First-principles data

Q: What does r²SCAN give for Sc6ZnP2 (scandium zinc phosphide) [P-62m]?
A: The real part of the relative permittivity at 633 nm is -2.0 and the ε″(633 nm) is 17.

Task: estimate the r²SCAN result for Rh4SnSb [Cmcm].
Answer: real part of the relative permittivity at 633 nm -2.8 and ε″(633 nm) 30

Q: What does r²SCAN give for BaCu2Zn3 [P6/mmm]?
A: The real part of the relative permittivity at 633 nm is -11 and the ε″(633 nm) is 14.

Task: estimate the r²SCAN result for Ca2Pd3Zn [R-3m].
Answer: real part of the relative permittivity at 633 nm -8.0 and ε″(633 nm) 14

Q: What does r²SCAN give for Hf3VIr12 intermetallic [P4/mmm]?
A: The real part of the relative permittivity at 633 nm is 8.9 and the ε″(633 nm) is 35.

Task: estimate the r²SCAN result for Ba3Ir2Si4 (barium iridium silicide) [C2/m].
Answer: real part of the relative permittivity at 633 nm 0.46 and ε″(633 nm) 7.8

Q: What does r²SCAN give for Mn3Co3Si2 (manganese cobalt silicide) [R3m]?
A: The real part of the relative permittivity at 633 nm is 12 and the ε″(633 nm) is 19.

Q: What does r²SCAN give for Mg4In2Sn3 intermetallic [P-1]?
A: The real part of the relative permittivity at 633 nm is -32 and the ε″(633 nm) is 25.

Task: estimate the r²SCAN result for NbCo3Ga2 intermetallic [P4/mmm].
Answer: real part of the relative permittivity at 633 nm 3.0 and ε″(633 nm) 18

Q: What does r²SCAN give for Ga6Al5 intermetallic [C2/m]?
A: The real part of the relative permittivity at 633 nm is -46 and the ε″(633 nm) is 32.

Q: What does r²SCAN give for CeCdSn2 [P4/mmm]?
A: The real part of the relative permittivity at 633 nm is -9.9 and the ε″(633 nm) is 21.

Q: What does r²SCAN give for TiNb4Mn5 [P4/mmm]?
A: The real part of the relative permittivity at 633 nm is 19 and the ε″(633 nm) is 45.

Q: What does r²SCAN give for CaCuGa intermetallic [Pnma]?
A: The real part of the relative permittivity at 633 nm is -3.8 and the ε″(633 nm) is 16.

Q: What does r²SCAN give for Y4ZnInAl2 intermetallic [R-3m]?
A: The real part of the relative permittivity at 633 nm is -1.2 and the ε″(633 nm) is 29.

Task: estimate the r²SCAN result for CaLaCu2 intermetallic [Fm-3m].
Answer: real part of the relative permittivity at 633 nm 0.60 and ε″(633 nm) 7.6

Task: estimate the r²SCAN result for C15 Laves phase BaPd2.
Answer: real part of the relative permittivity at 633 nm 5.9 and ε″(633 nm) 25